DFT results

crystal	symmetry	functional	remark	result
Na4AuIBrCl	P2/m	optB88-vdW	doubtful	hole effective mass (harmonic mean over directions) 0.760 m_e
tetragonal PbHg₃S₄	I-42m	revTPSS	doubtful: it includes the strain energy of another functional's geometry	heat of formation -0.12 eV per atom